Simulation summary

1. Ag2AuGaF6 [C2/m]: GGA-PBEsol (remark: without LO-TO splitting) ω<sub>max</sub>(Γ) 560 cm⁻¹
2. Li<sub>2</sub>RhGa [F-43m]: GGA-PBEsol (remark: without LO-TO splitting) ω<sub>max</sub>(Γ) 443 cm⁻¹
3. Cd<sub>6</sub>STe<sub>5</sub> [C2/m]: MACE-MPA-0 (machine-learned potential) (remark: without LO-TO splitting) ω<sub>max</sub>(Γ) 164 cm⁻¹
4. Ag<sub>8</sub>In<sub>2</sub>SnPbSb<sub>4</sub> [Cmmm]: GGA-PBEsol (remark: without LO-TO splitting) ω<sub>max</sub>(Γ) 146 cm⁻¹